First-principles data

| Crystal | Case | Method | Remark | Solute segregation energy, referenced to a substitutional site in bulk IrAl (negative values favour segregation) [eV] |
|---|---|---|---|---|
| substitutional Ag at the Ir site of the Σ5 (310)[001] symmetric tilt grain boundary in CsCl-type IrAl | substituting on the most open Ir site, one solute atom per 0.85 nm² | DFT-r2SCAN | not checked against measurements | -0.81 |